Calculated properties

TaBeZn in Imma, no. 74 by r2SCAN => formation energy -0.2 eV atom⁻¹
LaCu4 in I-4m2, no. 119 by PBEsol => formation energy -0.1 eV atom⁻¹
InGa11Si36C36N12 in Cm, no. 8 by r2SCAN => formation energy -0.4 eV atom⁻¹
SbTeSe in C2/m, no. 12 by optB86b-vdW => formation energy -0.1 eV atom⁻¹
InTaO4 in Cmcm, no. 63 by r2SCAN => formation energy -2.4 eV atom⁻¹
NaTa3N5 in Cmcm, no. 63 by r2SCAN => formation energy -1.2 eV atom⁻¹
Ag8BiMg16Ga7Te32 in I-42m by HSEsol => formation energy -0.7 eV atom⁻¹
RbBS2 in R-3c by r2SCAN+rVV10 => formation energy -1.0 eV atom⁻¹
Cu2GeSeS2 in Cmc2_1, no. 36 by r2SCAN => formation energy -0.4 eV atom⁻¹
PbGe4O9 in C2, no. 5 by r2SCAN => formation energy -1.7 eV atom⁻¹
SnH3CPO3 in P2_1/c, no. 14 by r2SCAN+rVV10 => formation energy -1.2 eV atom⁻¹
SrIn in Cmcm, no. 63 by r2SCAN => formation energy -0.6 eV atom⁻¹